Simulation summary

Formula  Symmetry  Method  Result
SmPd₂Ge₂  I4/mmm  DFT (r2SCAN)  closest Ge–Ge contact distance 2.45 Å; Pd–Ge nearest-neighbor distance 2.51 Å; Sm–Ge nearest-neighbor distance 3.26 Å
PaPdCu<sub>4</sub>  No. 216  DFT (r2SCAN)  closest Cu–Cu contact distance 2.46 Å; Pa–Cu nearest-neighbor distance 2.91 Å; Pd–Cu nearest-neighbor distance 2.91 Å
KLi<sub>3</sub>Pa<sub>4</sub>S<sub>12</sub>  No. 204  DFT (r2SCAN)  Li–S nearest-neighbor distance 2.61 Å; Pa–S nearest-neighbor distance 2.64 Å; K–S nearest-neighbor distance 3.52 Å
Cs<sub>2</sub>GaF<sub>5</sub>  No. 123  DFT (r2SCAN)  Ga–F nearest-neighbor distance 1.87 Å; Cs–F nearest-neighbor distance 3.10 Å